Computed values

graphane (CH) [#164] by DFT (r2SCAN) → energy of formation -0.11 eV/atom
ScV3O9 [C2/c] by DFT (r2SCAN) → shear modulus 24 GPa, Young's modulus 58 GPa
GeSi11As [#8] by an optimally tuned hybrid (PBE-based) → tuned share of exact exchange at short range 5.8 %, spread of the Wannier function that it's tuned on 5.62 Å²
strontium oxide SrO [#194], (10-11) facet by DFT (r2SCAN) → adsorption energy of whole CH4 in r2SCAN -0.19 eV